Calculated properties

4H-carborundum, Mo<sub>Si</sub> defect, 4H polytype, charge -1, spin 3/2, on the quasi-cubic site of Si, about Cs symmetry, nucleus: Si with 4 C at 1.85 to 1.91 Å, 3.16 Å from the atom with the most spin, mean of 2 alike by HSE06 (remark: the isotropic part lacks core polarization) → A<sub>iso</sub>(²⁹Si) -15.2 MHz, b(²⁹Si) (A∥ = a + 2b) -0.76 MHz
β-trisilicon tetranitride, Ag<sub>Si</sub> defect, charge +1, spin 2, about Cs symmetry, nucleus: Si with 4 N at 1.71 to 1.76 Å, 1.76 Å from the atom with the most spin, the higher in axial coupling's size of 2 such by r²SCAN on HSE06 geometries (remark: the ground state is unsure; the isotropic part lacks core polarization) → A<sub>iso</sub>(²⁹Si) 7.51 MHz, b(²⁹Si) (A∥ = a + 2b) -0.21 MHz
diamond cubic Si (Fd-3m), Au on Si's site next to Bi on Si's site, charge -1, spin 1/2, about C1 symmetry, nucleus: Si with 3 Si at 2.32 to 2.36 Å and 1 Au at 2.37 Å, 3.91 Å from the atom with the most spin by r²SCAN on HSE06 geometries (remark: the isotropic part lacks core polarization) → A<sub>iso</sub>(²⁹Si) -80.7 MHz, b(²⁹Si) (A∥ = a + 2b) -19.9 MHz
zircon-type hafnium(IV) silicate, Ti<sub>Hf</sub>-N<sub>O</sub>, charge 0, spin 1/2, about Cs symmetry, nucleus: Si with 3 O at 1.62 to 1.63 Å and 1 N at 1.73 Å, 1.73 Å from the atom with the most spin by PBEsol on HSE06 geometries (remark: the isotropic part lacks core polarization) → A<sub>iso</sub>(²⁹Si) 29.0 MHz, b(²⁹Si) (A∥ = a + 2b) 1.06 MHz